{"formula": "Pb3SeTe2", "sg": "P-3m1", "xc": "r²SCAN", "formation enthalpy [eV per atom]": -0.56}
{"formula": "tetragonal TiCoPtAl", "sg": "I-4m2", "xc": "r²SCAN", "formation enthalpy [eV per atom]": -0.78}
{"formula": "tetragonal BeHg4Se5", "sg": "I-4", "xc": "PET-OMat-S (machine-learned potential)", "formation enthalpy [eV per atom]": -0.29}
{"formula": "tetragonal FeAu", "sg": "P4/mmm", "xc": "LDA", "formation enthalpy [eV per atom]": 0.23}
{"formula": "monoclinic YLuGe2O7", "sg": "C2", "xc": "BLYP", "remark": "doubtful: it includes the strain energy of another functional's geometry", "formation enthalpy [eV per atom]": -2.54}
{"formula": "monoclinic BaTeCl", "sg": "C2/m", "xc": "HSE06", "formation enthalpy [eV per atom]": -2.02}
{"formula": "orthorhombic ordered CuGa0.5Al0.5Se2", "sg": "Aem2", "xc": "PBEsol", "formation enthalpy [eV per atom]": -0.50}
{"formula": "tetragonal Sc3CuO", "sg": "P4/mbm", "xc": "PBEsol", "formation enthalpy [eV per atom]": -1.37}
{"formula": "tetragonal La3SnC2", "sg": "I4/mmm", "xc": "SOGGA11", "formation enthalpy [eV per atom]": -0.34}
{"formula": "tetragonal Hf5Pt3", "sg": "P-4m2", "xc": "r²SCAN", "formation enthalpy [eV per atom]": -0.79}
{"formula": "rhombohedral Mg2ScWO6", "sg": "R3", "case": "ordered R3 structure with 12% unlike-atom pairs", "xc": "WC", "remark": "doubtful: it includes the strain energy of another functional's geometry", "formation enthalpy [eV per atom]": -2.61}
{"formula": "rhombohedral CoFe", "sg": "R-3m", "xc": "LDA", "remark": "doubtful: it includes the strain energy of another functional's geometry", "formation enthalpy [eV per atom]": 0.10}
{"formula": "tetragonal Y5AuIn4", "sg": "P4/mmm", "xc": "PBEsol", "formation enthalpy [eV per atom]": -0.63}
{"formula": "PbSnS2", "sg": "Amm2", "xc": "r²SCAN+rVV10", "formation enthalpy [eV per atom]": -0.63}
{"formula": "tetragonal TiCoCu", "sg": "I4mm", "xc": "PBEsol", "formation enthalpy [eV per atom]": -0.22}
{"formula": "AuCd2AlTe4", "sg": "I-42m", "xc": "AM05", "formation enthalpy [eV per atom]": -0.21}